Calculated properties

Compound  Symmetry  observed  Functional  Mass per unit volume [g/cm3]  Mean nearest-neighbour distance [angstrom]  Cell parameter a [angstrom]  c lattice constant [angstrom]  Mean In-site bond distance (CN = 12) [angstrom]
In  R3̄m  In (distorted ccp, I4/mmm): density 7.31 g/cm³  DFT-PBEsol  7.438  3.302  3.312  24.28  3.310